Ba-Pd-Ga compound BaPd4Ga8 (I4/mmm); r2SCAN; volume-normalised absorption cross-section of a small spherical particle in water over 400–700 nm 16 μm²/μm³; volume-normalised absorption cross-section of a small spherical particle in water over 700–1350 nm 4.2 μm²/μm³